Simulation summary

Crystal, Space group, Case, Method, Remark, Result
Mg3 N2, Ia-3, "Pd(Mg), 1 in every 24 substituted", rev-vdW-DF2, doubtful: it includes the strain energy of another functional's geometry, substitution energy 3.63 eV
B1 La1 O5 Si1, P3_1, "v(O)^{0} (site 3 of 5), simulation box of 24 atoms", HSE06, -, computed widest gap near the Fermi level 5.166 eV; computed gap between filled and empty levels 5.166 eV
Pt5 Ru1 Ti2, Pbam, "Ru(Pt)^{0} (site 3 of 3), simulation box of 32 atoms", HSE06, -, density of states within about 0.4 eV of the Fermi level 0.401 states/eV per atom
Cd4 Fe1 O1 Se2 Te2, C2, -, GGA-PBEsol, -, volume 26.0 Å³ per atom